DFT results

At the r2SCAN+rVV10 level, SiH3(NMe2) adsorbed on aminated monoclinic HfO2(001), with 3.8 bridging NH2 and 3.8 bridging OH per nm² (coverage 0.95 per nm², intact) (remark: not checked against measurements; the surface is metastable, as it has a lower form) shows an energy of adsorption, negative when adsorption is favorable of -0.59 eV. According to r2SCAN+rVV10//rev-vdW-DF2, the C(CH₂CH₃)CH₂CH₂CHCHCH ring adsorbed on Mo(110) (remark: the same calculation in rev-vdW-DF2 missed its lab check) has an Ead (negative = bound) of -3.05 eV and a ΔE_form (ref. CH₄(g) and H₂(g)) of 5.59 eV.